DFT results

| Crystal | Symmetry | System | Functional | Result | measured |
|---|---|---|---|---|---|
| RbAuF6 | R-3, #148 | +0.5% isotropic strain within the (0001) plane | r2SCAN | volume 15.8 Å³ per atom | - |
| Pd9Ni2Au | P4/mmm, #123 | external pressure of 6 GPa | EAM (force field) | volume 14.0 Å³ per atom | - |
| Hf4C2GeZn | P-6m2, #187 | - | HISS | volume 16.1 Å³ per atom | - |
| PbRuO3 | P21/m, #11 | external pressure of 2 GPa | HSE06+D3 | longest distance from Pb to its first shell of neighbours 2.407 Å; change in volume -2.377 % | - |
| Ca2Rh3Pt | R-3m, #166 | - | PBEsol | lowest optical phonon at the zone centre (negative if imaginary) 91.51 cm⁻¹ | - |
| GeTi2C2Sn | I-4m2 | - | PET-OMat-S (machine-learned potential) | lowest optical phonon at the zone centre (negative if imaginary) -38.64 cm⁻¹ | - |
| TaTi2O6 | P312, #149 | - | r2SCAN | volume 10.8 Å³ per atom | - |
| SbS2 | C2/m, #12 | -1.5% isotropic strain within the (001) plane | HSE06+D3(BJ) | calculated band gap 1.77 eV | - |
| Na3Sc3Ga2N6 | P-6, #174 | +1.6% isotropic strain within the (0001) plane | SevenNet-l3i5 (machine-learned potential) | energy relative to the unstrained cell 2.402 meV/atom; mean in-plane stress, positive in tension 1.688 GPa | - |
| IrSiP | Pmn21, #31 | +0.75% isotropic strain within the (010) plane | PET-OMat-S (machine-learned potential) | energy relative to the unstrained cell 1.713 meV/atom; mean in-plane stress, positive in tension 2.288 GPa | - |
| C8H6BrN3O2 | P-1, #2 | +2.4% isotropic strain within the (001) plane | DD-r²SCANH | calculated band gap 5.35 eV | - |
| Cr2Ir | Cmcm, #63 | +3% (001) biaxial strain, out-of-plane dimension fixed | r2SCAN | mean distance to the nearest neighbour 2.531 Å; shortest distance from Cr to its first shell of neighbours 2.479 Å; longest distance from Cr to its first shell of neighbours 2.967 Å | - |
| V4Fe2NiPtSn4 | I-4, #82 | lattice fixed to that of Nb4Fe2NiPtSn4 | r2SCAN | elastic constant C33 188.9 GPa; elastic constant C44 29.93 GPa; Poisson's ratio (Hill average) 0.360; longitudinal speed of sound in a polycrystal 4.379 km/s; transverse speed of sound in a polycrystal 2.045 km/s; elastic Debye temperature 260.3 K | - |
| SrVMnP2 | I-4m2, #119 | - | PET-OMat-S (machine-learned potential) | elastic constant C44 41.46 GPa; Poisson's ratio (Hill average) 0.218; longitudinal speed of sound in a polycrystal 4.824 km/s; transverse speed of sound in a polycrystal 2.896 km/s; elastic Debye temperature 361.6 K | - |
| W2CrS4Se2 | P3m1 | - | r²SCAN+rVV10 | energy of formation -0.79 eV per atom | - |
| SeO2 | P42/mbc | - | Hartree-Fock | onset of strong absorption (10 per μm) 13.49 eV; reflectance at 589 nm 5.365 %; refractive index at 589 nm 1.603; extinction coefficient at 589 nm 0.000; refractive index at 193 nm 1.667; extinction coefficient at 193 nm 0.000 | refractive index 1.76 (at 589 nm) |